Task: estimate the PET-OMat-S (machine-learned potential) result for SmTi2AlN (P4/mmm, tetragonal).
Answer: lowest Γ-point phonon frequency excluding acoustic modes (imaginary reported as negative) -53.96 cm⁻¹

Q: What does PBEsol+DMFT give for tetragonal PdSi$_{2}$Zr$_{2}$ (P4/mbm)?
A: The largest long-lived d-shell local moment in the paramagnetic state is 0.010 μB, the instantaneous d-shell moment (maximum over sites) is 0.799 μB and the quasiparticle mass enhancement factor m*/m$_{b}$ is 1.006.

Q: What does GGA-PBEsol give for monoclinic Pb$_{4}$SSe$_{2}$Te (C2/m) (+1.5% biaxial strain in the (001) plane) (remark: doubtful)?
A: The hole effective mass (harmonic mean over directions) is 0.118 m_0.

Q: What does vdW-DF-cx give for KCrF2Cl2 (P4/mmm) (on the lattice of KTiF2Cl2)?
A: The largest atomic spin magnetic moment is 2.761 μB.

Q: What does r²SCAN give for orthorhombic MoNi$_{4}$V (Pmmn)?
A: The density of states within about 0.4 eV of the Fermi energy is 0.741 states/eV per atom.

Task: estimate the PET-OMat-S (machine-learned potential) result for monoclinic Au$_{4}$V (C2/m).
Answer: formation energy from the elements 0.0 eV per atom

Task: estimate the SevenNet-0 (machine-learned potential) result for tetragonal Ca$_{2}$O$_{6}$RuZn (I4/m).
Answer: lowest Γ-point phonon frequency excluding acoustic modes (imaginary reported as negative) -124.6 cm⁻¹

Task: estimate the DFT-LDA result for hexagonal AuNaSe (P6$_{3}$/mmc) (on the lattice of NaAuTe).
Answer: G$_{Hill}$ 10.95 GPa, Hill-averaged Young's modulus 28.40 GPa, elastic constant C$_{11}$ 65.24 GPa, elastic constant C$_{12}$ 41.19 GPa, elastic constant C$_{13}$ 9.61 GPa and elastic constant C$_{33}$ 17.92 GPa

Task: estimate the r²SCAN result for monoclinic Al$_{5}$As$_{2}$GaNP$_{3}$ (Pm).
Answer: average volume per atom 19 Å3/atom

Task: estimate the HSE result for trigonal F$_{6}$MgMo (P$\bar{3}$1c) (+0.8% biaxial strain in the (0001) plane).
Answer: average volume per atom 13 Å3/atom

Task: estimate the r²SCAN result for Co7Pt (Fm-3m) (+3% biaxial strain in the (001) plane) (remark: doubtful).
Answer: E$_{strain}$ 11.52 meV atom⁻¹

Q: What does GGA-PBE give for orthorhombic Dy$_{2}$Fe$_{3}$GaPr (Cmcm)?
A: The formation energy from the elements is -0.1 eV per atom.

Q: What does GGA-PBEsol give for monoclinic Co$_{6}$Ru (C2/m)?
A: The density of states within about 0.2 eV of the Fermi energy is 1.454 states/eV per atom, the near-E$_{F}$ spin polarization is -27.83 % and the largest atomic spin magnetic moment is 1.680 μB.

Q: What does PET-OMat-S (machine-learned potential) give for W2Ir3Co3 (P-6m2) (-1.5% biaxial strain in the (11-20) plane)?
A: The E$_{strain}$ is 11.55 meV atom⁻¹ and the mean biaxial stress (tension positive) is -9.361 GPa.

Task: estimate the optB88-vdW result for monoclinic IrMg$_{2}$O$_{4}$ (P2/m).
Answer: density of states within about 0.2 eV of the Fermi energy 0.578 states/eV per atom, near-E$_{F}$ spin polarization -28.52 % and largest atomic spin magnetic moment 0.336 μB

Task: estimate the MACE-MPA-0 (machine-learned potential) result for cubic InOSm$_{3}$ (Pm$\bar{3}$m).
Answer: bulk modulus 78 GPa

Task: estimate the mBEEF result for monoclinic Se$_{4}$TiZr (P2/m) (-3% biaxial strain in the (001) plane).
Answer: density of states within about 0.2 eV of the Fermi energy 0.105 states/eV per atom

Q: What does GGA-PBEsol give for tetragonal CGa$_{2}$S (I$\bar{4}$2d)?
A: The elastic constant C$_{13}$ is 83.94 GPa, the elastic constant C$_{33}$ is 170.7 GPa, the elastic constant C$_{44}$ is 89.82 GPa, the ν$_{H}$ is 0.252, the polycrystalline longitudinal sound velocity is 6.427 km s⁻¹ and the polycrystalline transverse sound velocity is 3.699 km s⁻¹.

Q: What does r²SCAN give for monoclinic Rb$_{2}$S$_{4}$Sn$_{2}$Sr (C2/m)?
A: The formation energy from the elements is -1.3 eV per atom.

Q: What does PET-MAD-S 1.6 (machine-learned potential) give for monoclinic AgAuNb$_{16}$ (C2/m) (remark: without LO-TO splitting)?
A: The top zone-centre optical mode is 207 cm⁻¹.

Q: What does EAM (force field) give for monoclinic Fe$_{7}$Ni$_{3}$ (C2/m) (+1% uniaxial strain along [001])?
A: The average volume per atom is 11 Å3/atom.

Task: estimate the HSE result for orthorhombic Cu$_{3}$NiRu (Imm2).
Answer: average volume per atom 12 Å3/atom

Q: What does vdW-DF-cx give for TaNbNi2Si2 (Pmn21) (at 8 GPa)?
A: The density of states within about 0.4 eV of the Fermi energy is 0.573 states/eV per atom.

Task: estimate the PET-OMAD-S (machine-learned potential) result for orthorhombic AlIn (Amm2).
Answer: average volume per atom 21 Å3/atom